crystal, system, functional, largest F-Si-N angle [degrees]
gaseous SiF3(NH3), name: amminetrifluorosilicon, ωB97X-D3(BJ), 170